First-principles data

We ran r2SCAN+rVV10 on the rubidium potassium copper arsenide RbK3Cu2As2 [Pm, #6] and found that its electrons per atom (filled shells, As 4s) is 1.7, its band centre from the valence band top (filled shells, As 4s) is -9.82 eV, its electrons per atom (filled shells, As 4p) is 4.6 and its band centre from the valence band top (filled shells, As 4p) is -1.56 eV.